{"formula": "rhombohedral Pb3Mg2Se5", "sg": "No. 166", "case": "+1% biaxial strain parallel to (11-20)", "xc": "MACE-MPA-0 (machine-learned potential)", "cell volume per atom [Å³/atom]": 26.6}